VRuO4 (Cmmm) / PBE / volume per atom 10.2 A^3/atom
Ba₂SrTi₃O₉ (Cmmm, no. 65), -2.25% uniaxial strain along [001] / PBE / volume per atom 12.6 A^3/atom